Crystal  System  Theory  Remark  Result
α-cristobalite SiO₂(101) with OSiMe3 and OH coverages of 2.4 and 2.4 nm⁻²  surface O atom (bonded to H and Si, and to Ta of the adsorbate; 3.3 Å below the adsorbate-free surface's top heavy atom) beside intact adsorbed TaCl5, θ = 0.61 nm⁻²  r²SCAN ΔSCF on r²SCAN+rVV10 geometries  its lab check passed, but had no case like this; one of several forms of this termination  O 1s core-level binding energy (CLBE, from the surface's pre-adsorption vacuum level, aligned to one measured peak) 538.82 eV; E_B(O 1s) − E_B(substrate O 1s) 1.56 eV; initial-state contribution to the O 1s core-level shift relative to the substrate peak 1.67 eV; final-state contribution to the O 1s core-level shift relative to the substrate peak -0.11 eV
bare a-Al₂O₃  surface O atom (bonded to H and 2 Al; donating an H bond to O; 0.2 Å below the adsorbate-free surface's top heavy atom) beside reacted H2O (split into OH (on Al) and H (on O)), θ = 0.90 nm⁻²  HSE06 ΔSCF on r²SCAN+rVV10 geometries  one small patch, and a learned potential made the glass; other products may be lower  O 1s core-level binding energy (CLBE, from the surface's pre-adsorption vacuum level, aligned to one measured peak) 537.75 eV; E_B(O 1s) − E_B(substrate O 1s) 0.93 eV
clean m-HfO₂(-111)  surface O atom (bonded to 2 Hf, and to Hf of the adsorbate; level with the adsorbate-free surface's top heavy atom) beside the adsorbed product of the step Hf(NMe2)4 → Hf(NMe2)3* + NMe2*, θ = 0.76 nm⁻²  HSE06 ΔSCF on r²SCAN+rVV10 geometries  its lab check passed, but had no case like this; the product may have lower forms  O 1s core-level binding energy (CLBE, from the surface's pre-adsorption vacuum level, aligned to one measured peak) 535.32 eV; E_B(O 1s) − E_B(substrate O 1s) -0.17 eV